Calculated properties

Li2Mg2BiAs (lithium magnesium bismuth arsenide) (P2_1/m), 4:4 superlattice
functional: GGA-PBEsol
average distance d_avg from As to the 9 nearest atoms: 2.760 Å
average distance d_avg from Bi to the 9 nearest atoms: 2.953 Å